Computed values

* V-doped 2H-MoTe2 (P63/mmc, 12.5% of Mo sites substituted, 1.6×10²¹ cm⁻³), bulk layered material, ordered neutral dopants, lattice constants fixed at pristine r2SCAN+rVV10 values, SOC neglected: r2SCAN on r2SCAN+rVV10 geometries (remark: not checked against measurements) average energy of the majority-spin V d states in the valence band relative to the VB edge -0.65 eV, bottom of the majority-spin V d level in the valence band (above the valence band edge) -1.17 eV, upper edge of the V d states within the valence band in the majority-spin channel, referred to the VBM -0.21 eV, occupation of the V d state in the valence band, majority-spin channel 100 %, share on V of the majority-spin V d level in the valence band 32 %